DFT results

FrCdP (P4/nmm) by DFT-PBEsol (remark: doubtful: the gap is so narrow that the bands may be inverted) -> reciprocal of the direction-averaged inverse hole effective mass 0.496 m0
Hf₂SiGeO₈ (No. 119) by optB88-vdW -> reciprocal of the direction-averaged inverse hole effective mass 2.598 m0
Na₂ZnSiSe₄ (No. 82) by DFT-r2SCAN -> reciprocal of the direction-averaged inverse hole effective mass 0.572 m0
CsClF (No. 139) by DFT-r2SCAN (remark: doubtful) -> reciprocal of the direction-averaged inverse hole effective mass 5.151 m0
CaOBr (C2/m) by DFT (LDA) (remark: doubtful) -> reciprocal of the direction-averaged inverse hole effective mass 1.134 m0
SnGeSe₂ (No. 14) by DFT (LDA) -> reciprocal of the direction-averaged inverse hole effective mass 0.349 m0
Ba₄ZnHgO₆ (No. 9) by DFT-r2SCAN (remark: doubtful) -> reciprocal of the direction-averaged inverse hole effective mass 2.984 m0
Cs₂Cu₂Cd₂SeS₃ (No. 8) by DFT-r2SCAN -> reciprocal of the direction-averaged inverse hole effective mass 1.431 m0, Hill shear modulus 9.08 GPa, isotropic Young's modulus in the Voigt–Reuss–Hill (VRH) scheme 23.96 GPa, Hill-averaged Poisson ratio 0.319, aggregate compressional wave velocity VP 2.699 km s⁻¹, S-wave velocity of the polycrystalline material 1.390 km s⁻¹
Zn₃Cd₃S₄Se₂ (No. 1) by DFT-r2SCAN -> reciprocal of the direction-averaged inverse hole effective mass 0.363 m0
Cs₃K₃Te₂SSe₃ (No. 146) by DFT (LDA) (remark: doubtful) -> reciprocal of the direction-averaged inverse hole effective mass 1.737 m0
In₃GaAl₃N₇ (No. 8) by DFT-PBEsol (remark: doubtful) -> reciprocal of the direction-averaged inverse hole effective mass 0.846 m0
Cd₂SnGeP₃As (No. 1) by GAM -> reciprocal of the direction-averaged inverse hole effective mass 0.135 m0